r2SCAN+rVV10 run on free-standing (001) slab of polar orthorhombic (Pca21) HfO2 with 6 cation layers, polar axis c, at +3% biaxial strain, bare, faces named by its polarization as cut (remark: not checked against measurements) finished: tension-positive in-plane stress of the strain-matched bulk in the direction of the 5.17 Å cell edge = 13.54 GPa, σyy of the identically strained bulk (in-plane y ⊥ 5.17 Å lattice vector, tensile > 0) = 11.88 GPa, absolute value of the bulk shear stress τxy at the film's strain (x along the 5.17 Å lattice vector, z along the film normal) = 0.01 GPa